First-principles data

compound & case & theory & remark & result \\
\hline
bare TiN(100) & Co atom (in C6H5CoO; bonded to 6 C, and to Ti of the surface) of the adsorbed product of the step CoCp(CO)2 → Co(C5H5)(CO)* + CO*, coverage 0.86 per nm² & RPBE ΔSCF on r²SCAN+rVV10 geometries & not checked against measurements; the product may have lower forms; less sure for a transition metal in a compound & core-level Co 2p3/2 binding-energy shift (relative to Co bonded to 7 C in gaseous CoCp(CO)2, after adding the adsorbate-free surface's work function) -4.96 eV \\
bare Co(0001) & surface Co atom (bonded to 9 Co, and to Cl of the adsorbate; level with the adsorbate-free surface's top heavy atom; one of 3 alike) beside the adsorbed product of the step WCl5 → WCl4* + Cl*, coverage 1.19 per nm² & RPBE ΔSCF on r²SCAN+rVV10 geometries & its lab check passed, but had no case like this; the program warned about the relaxation's electronic state; the product may have lower forms; about the mean of a spin-split line & ΔE$_{B}$(Co 2p3/2) relative to the substrate line -0.23 eV \\